First-principles data

According to MACE-MPA-0 (machine-learned potential), orthorhombic Sc₄PS₂ (No. 63) has a formation energy of -1.5 eV per atom.

At the DFT (LDA) level, the tetragonal Nb₄Mo (110) surface (No. 87) (10.3 Å thick) (remark: doubtful: it includes the strain energy of another functional's geometry) shows a surface energy of 2.9 J/m².

According to PBE0, a neutral gallium vacancy (site 5 of 8) in monoclinic ordered GaP₀.₁₂₅As₀.₅Sb₀.₃₇₅ (No. 8) (32-atom host supercell) (remark: doubtful) has a net spin moment of the cell of 0.500 μB and a largest spin moment on one atom of 0.162 μB.

According to DFT (r2SCAN), the (111) surface of Cu3Ge (Pm-3m) (14.8 Å film) has a mean distance to the nearest neighbour of 2.574 Å, a distance between the film's outermost nuclei of 13.00 Å and a shortest distance between two atoms of 2.549 Å.

At the hybrid DFT (HSE06) level, Co5Cu2 (C2/m) (remark: doubtful) shows a volume of 12 Å³ per atom.

At the MVS level, yttrium substituting for uranium in tetragonal LiUN₂ (No. 141) (Y doping level: 12.5%) shows a density of states within about 0.4 eV of the Fermi level of 0.194 states/eV per atom, a spin polarisation near the Fermi level of 86.19 %, a net spin moment of the cell of 4.996 μB and a largest spin moment on one atom of 1.040 μB.

According to DFT (r2SCAN), tetragonal Ti₄Nb₄Ir (No. 139) has a lattice constant a of 9.761 Å, a lattice constant c of 3.184 Å, a density of 8.267 g/cm³, a mean distance to the nearest neighbour of 2.743 Å and a shortest distance between two atoms of 2.707 Å.

At the PET-OMAD-S (machine-learned potential) level, monoclinic Y₂C₃N₆ (No. 12) shows a shear modulus (Hill average) of 44.73 GPa, a Young's modulus (Hill average) of 117.5 GPa and a Poisson's ratio (Hill average) of 0.313.

According to hybrid DFT (HSE06), cadmium substituting for copper in tetragonal CuHg₂BSe₄ (No. 82) (1/5 substitution) has a substitution energy of 0.4 eV.

At the DFT (r2SCAN) level, the tetragonal Hf₅Pd₃ (110) surface (No. 123) (11.4 Å thick) shows a surface energy of 1.8 J/m².

According to SevenNet-0 (machine-learned potential), a neutral O interstitial in Sc2GeSb2Te7 (P-3m1) (36-atom cell, from the pure elements) (remark: doubtful: it includes the strain energy of another functional's geometry) has a formation energy of -3.0 eV.

At the hybrid DFT (HSE06) level, a (100) film of YInGaN3 (about 11 Å thick (on the ordered crystal's own axes), with P for the outermost N) shows a computed smallest direct gap of 1.267 eV.